Formula & Space group & System & Theory & Remark & Result & observed \\
\hline
Si & - & - & rSCAN & - & calculated largest energy gap near the Fermi level 0.777 eV; calculated energy separation between the highest filled and lowest empty states 0.777 eV & band gap = 1.1 eV (crystalline) \\
Mg$_{3}$Zn$_{4}$S$_{6}$Se & #1 & point defect V$_\text{Zn}^{0}$ (site 1 of 4), 28-atom cell & PBEsol & doubtful: the moment doesn't fit the electron count, so bands are partly filled on this k-mesh & net spin magnetic moment per cell 0.775 μB; largest local magnetic moment (spin contribution) 0.170 μB & - \\